[r2SCAN meta-GGA] ordered Hf₀.₇₅Zr₀.₂₅Co (R3̄m): unscreened free-electron (Drude) plasma energy = 4.42 eV, lowest plasmon energy = 17.86 eV, absorptance averaged over the solar spectrum in the opaque limit = 50 %, daylight transmittance of a 10 nm film = 28 %, hyperbolic spectral bandwidth Δ(ħω) = 0.00 eV, average interband ε₂ between 800 and 2500 nm = 18
[r2SCAN meta-GGA] Sc₄GaGeC₂ (P6̄m2): unscreened free-electron (Drude) plasma energy = 4.37 eV, smallest eigenvalue of the unscreened plasma frequency tensor = 0.32 eV, lowest plasmon energy = 13.14 eV, LSPR quality factor −ε′/ε″ (λ = 633 nm) = 0.16, absorptance averaged over the solar spectrum in the opaque limit = 47 %, daylight transmittance of a 10 nm film = 35 %